When IrCoGe₂ in No. 123 is calculated with vdW-DF2 (remark: doubtful: it includes the strain energy of another functional's geometry), the formation enthalpy is 0.4 eV per atom.

When GaBi₂ in No. 139 is calculated with HSE (remark: doubtful: it includes the strain energy of another functional's geometry), the formation enthalpy is 0.1 eV per atom.

When YIrPtSi₂ in No. 129 is calculated with GGA-PBEsol, the formation enthalpy is -1.2 eV per atom.

When Mo₅WSi₂ in No. 115 is calculated with GGA-PBEsol, the formation enthalpy is -0.3 eV per atom.

When Sc₂In₂GaN₅ in No. 71 is calculated with optB88-vdW (remark: doubtful: it includes the strain energy of another functional's geometry), the formation enthalpy is -0.8 eV per atom.

We ran GGA-PBEsol on Nb2Mo2AlC3 in P63/mmc and found that its formation enthalpy is -0.4 eV per atom.

When Ti₂NbC in No. 12 is calculated with r²SCAN, the formation enthalpy is -0.5 eV per atom.

When Ti₅VAg₈ in No. 65 is calculated with GGA-PBEsol (remark: not the ground state), the formation enthalpy is 0.0 eV per atom.